DFT results

With r²SCAN, we obtain for MgZr2S4 (Fd-3m) a volumetric mass density of 3.68 g cm⁻³, a formation energy ΔEcp relative to the most competing phases of 86 meV per atom, an E_coh of 5.28 eV/atom and a N(EF) of 0.53 per eV per atom. With r2SCAN+rVV10, we obtain for trigonal IIrLa (No. 164) a volumetric mass density of 7.98 g cm⁻³, a formation energy ΔEcp relative to the most competing phases of -19 meV per atom, an E_coh of 5.68 eV/atom and a N(EF) of 0.23 per eV per atom. With GGA-PBEsol, we obtain for Ti4NbTc (C2/m) a volumetric mass density of 6.58 g cm⁻³ and a N(EF) of 1.52 per eV per atom. Calculations on trigonal AgAl4 (No. 164) with GGA-PBEsol yield a volumetric mass density of 4.39 g cm⁻³ and a N(EF) of 0.37 per eV per atom. With r²SCAN, we obtain for KTe (P63/mmc) a volumetric mass density of 3.32 g cm⁻³, a formation energy ΔEcp relative to the most competing phases of 34 meV per atom, an E_coh of 2.54 eV/atom and a N(EF) of 0.70 per eV per atom. Calculations on cubic BeCuSi (No. 216) with r²SCAN yield a volumetric mass density of 4.46 g cm⁻³, a formation energy ΔEcp relative to the most competing phases of 155 meV per atom, an E_coh of 4.06 eV/atom and a N(EF) of 0.25 per eV per atom. Calculations on CaBeB2O5 (C2) with r2SCAN+rVV10 yield a volumetric mass density of 2.89 g cm⁻³, a formation energy ΔEcp relative to the most competing phases of 92 meV per atom and an E_coh of 6.56 eV/atom. With r²SCAN, we obtain for CaMgIn (Pnma) a volumetric mass density of 3.61 g cm⁻³, a formation energy ΔEcp relative to the most competing phases of 6 meV per atom, an E_coh of 2.48 eV/atom and a N(EF) of 0.58 per eV per atom. Calculations on trigonal Pt2Te3 (No. 164) with rev-vdW-DF2 yield a volumetric mass density of 9.00 g cm⁻³, a formation energy ΔEcp relative to the most competing phases of 196 meV per atom and a N(EF) of 0.47 per eV per atom. With r²SCAN, we obtain for hexagonal HgMg2 (No. 189) a volumetric mass density of 6.55 g cm⁻³, a formation energy ΔEcp relative to the most competing phases of -12 meV per atom, an E_coh of 1.52 eV/atom and a N(EF) of 0.27 per eV per atom. With GGA-PBEsol, we obtain for TaGa3 (I4/mmm) a volumetric mass density of 10.52 g cm⁻³ and a N(EF) of 0.20 per eV per atom. Calculations on Ba4Hg2P (P4/mmm) with r²SCAN yield a volumetric mass density of 6.27 g cm⁻³ and an E_coh of 2.50 eV/atom.